Computed values

tetragonal ZnNiMnF₆ [P4₂nm, #102]
functional: r2SCAN+U
largest local moment: 4.25 μB
μ_0M: 0.33 T
lowest energy among non-FM spin configurations, referenced to FM: -13 meV per magnetic atom

tetragonal Be₂SiP₂Se [I4̄m2, #119]
functional: r2SCANh
net magnetization: 0.0 μB/atom

orthorhombic Li₂TiOF₄ [Pnma, #62]
functional: r2SCAN+rVV10
E_form: -3.4 eV per atom

rhombohedral Bi₂SnS₄ [R3̄m, #166], wavelength: 940, thickness: 800, diameter: 10, bias: 2.8, gap: HSE06, bands: hse06
functional: HSE06, with r2SCAN's spin-orbit correction
computed photodiode E_g: 0.53 eV

trigonal aurous chloride [P3₂21, #154]
functional: r2SCAN+D4
E_form: -0.2 eV per atom
lab value: AuCl (I41/amd): formation enthalpy = -34.7 kJ/mol (298.15 K)

ScSbO4 [P21/c]
functional: Boltzmann equation in r2SCAN
r2SCAN BTE coherent share of κ_lat at 300 K: 2.00 %
ratio of largest to smallest principal lattice thermal conductivity at 300 K from the phonon Boltzmann equation at the r²SCAN level: 1.21
lattice contribution to the thermal conductivity along the least conducting axis at 300 K, calculated by solving the BTE with the r²SCAN functional: 19.88 W/mK
mean phonon Γ/ω at 300 K (r2SCAN BTE): 1.10 %
average lattice thermal conductivity at 300 K from the Boltzmann transport equation with r2SCAN: 21.25 W/mK

cubic ReBe₃ [Pm3̄m, #221]
functional: GGA-PBEsol
volume: 10 A^3/atom

tetragonal Mg₂RuPtIn₂ [P4₂/nnm, #134]
functional: r2SCAN meta-GGA
E_form: -0.4 eV per atom

hexagonal ThOs₂ [P6₃/mmc, #194]
functional: r2SCAN meta-GGA
K_0: 220 GPa

CuSi2P3 [Cc], (010) surface
functional: r2SCAN meta-GGA
IP: 5.0 eV

orthorhombic cesium orthophosphate (011) surface [Pnma, #62]
functional: r2SCAN meta-GGA
IP: 3.5 eV

spinel magnesium gallium oxide, temperature: 300
functional: Boltzmann equation in the hybrid HSE06
HSE06-BTE ⟨κ_l⟩ at 300 K: 22.40 W/mK
smallest principal value of the lattice thermal conductivity tensor at 300 K (HSE06): 22.4 W/mK
max-to-min anisotropy ratio of the phonon thermal conductivity at 300 K from HSE06 BTE calculations: 1.00
phonon ⟨Γ/ω⟩ at 300 K (HSE06, BTE): 1.49 %
HSE06 BTE fraction of phonon thermal conductivity arising from intermode tunneling at 300 K: 3.65 %
lab value: thermal conductivity = 16.26 W/(m K) (spinel, single crystal, 298 K)

orthorhombic BaPbMnReO₆ [Imm2, #44], double counting: following, bands: r2scan, kelvin: 600
functional: r2SCAN+DMFT at 600 K
sensitivity of the electrical resistivity to a factor-of-ten decrease in the assumed scattering rate: 84 %

rhombohedral GaIrSe₃ [R3m, #160]
functional: r2SCAN+rVV10
E_form: -0.5 eV per atom

CsReO4 [F-43m]
functional: PBE0
net magnetization: 0.0 μB/atom

2H-LiNbS2 [P63/mmc]
functional: r2SCAN+rVV10
computed energy band gap: 0.9 eV

orthorhombic Ta₃S₂ [Aem2, #39]
functional: r2SCAN meta-GGA
K_0: 129 GPa

cubic Ba₂PbInO₆ [Fm3̄m, #225]
functional: r2SCAN+rVV10
ρ: 7.58 g cm⁻³
energy relative to the most stable decomposition products: 75 meV per atom
cohesion energy: 4.76 eV per atom
D(E_F): 0.51 per eV per atom

orthorhombic BeSc₂Se₄ [Pnma, #62]
functional: r2SCAN meta-GGA
net magnetization: 0.0 μB/atom

rhombohedral InSnTe₂ [R3̄m, #166], spin-orbit: if heavy
functional: Eliashberg theory (on r2SCAN's linear response, with PBEsol's spin-orbit correction)
intrinsic coherence length ξ_0 (r²SCAN, SOC-corrected where applicable): 94 nm
relative width of the superconducting gap distribution on the Fermi surface in r2SCAN, with any spin-orbit coupling correction: 15 %
λ × mean-squared phonon energy from r2SCAN (SOC correction included, if any): 71 meV²

monoclinic Y₂NbRu₂ [C2/c, #15]
functional: r2SCAN meta-GGA
ω_log (r2SCAN): 13.2 meV
λ_L (clean limit, r2SCAN): 97 nm
coherence length ξ of the defect-free superconductor: 88 nm
superconducting gap variation over the Fermi surface (r2SCAN): 34 %
r2SCAN product λ⟨ω²⟩ of EPC constant and mean square phonon frequency: 139 meV²

tetragonal Cs₂HgSnSe₄ [I4̄2m, #121]
functional: r2SCAN+rVV10
E_form: -0.9 eV per atom

tetragonal copper monoiodide [P4/nmm, #129]
functional: optB86b-vdW
ρ: 6.04 g cm⁻³
energy relative to the most stable decomposition products: 31 meV per atom
lab value: CuI (marshite, F-43m): density = 5.67 g/cm³

Ag2ZnSnS4 [I-42m]
functional: HSE06 hybrid DFT
BTE-calculated κ_latt in the direction of easiest heat flow at 300 K (DFT-HSE06): 2.30 W/mK

ScV3B8 [P6/mmm], (0001) surface
functional: r2SCAN meta-GGA
WF: 3.5 eV

SnV6O8F6 [C2/m]
functional: r2SCAN meta-GGA
modulus of elasticity in shear: 37 GPa
Young's modulus: 100 GPa

Ti3NbN4 [R3m]
functional: r2SCAN with the coupling to phonons
Sommerfeld constant from r2SCAN with any spin-orbit coupling correction included: 11.07 mJ/(mol K²)

rhombohedral Lu₆CrO₁₂ [R3̄, #148], temperature: 300
functional: Boltzmann equation in PET-MAD, on a structure that the potential relaxed and DFT didn't
coherence (tunnelling) conductivity normalised to total κ_L at 300 K (BTE, MLIP force constants): 35.96 %
relative contribution of four-phonon processes to the scattering of heat-carrying modes at 300 K, from the Boltzmann transport equation with a machine-learned potential: 13.1 %
Λ at κ_cum/κ_L = 0.5 (MLP-based phonon BTE, 300 K): 10.5 nm
κ_L along a at 300 K (MLIP, BTE): 1.58 W/mK
lattice thermal conductivity along the b axis at 300 K from the Boltzmann transport equation with a machine-learning potential: 1.58 W/mK
lattice thermal conductivity along the c axis at 300 K (BTE, MLIP): 1.97 W/mK

Ga4OSe4 [Amm2]
functional: r2SCAN meta-GGA
ρ: 4.67 g cm⁻³
energy relative to the most stable decomposition products: 55 meV per atom
cohesion energy: 3.60 eV per atom

orthorhombic NaCaN [Pnma, #62]
functional: r2SCAN meta-GGA
volume: 17 A^3/atom

tetragonal MgP₂ [P4₁2₁2, #92]
functional: r2SCAN+rVV10
volume: 23 A^3/atom

trigonal Ca₉In₃O₂ (011̄1) surface [P3̄m1, #164]
functional: r2SCAN meta-GGA
E_surf: 0.8 J/m²